DFT results

Crystal, Symmetry, Case, Functional, Electronic DOS in a window of about ±0.4 eV centered on the Fermi energy [states/eV per atom]
Hf3PTe3, "P2_1/m, no. 11", "neutral native Te interstitial (Te_i), 28 atoms/cell", HSE06 hybrid DFT, 0.279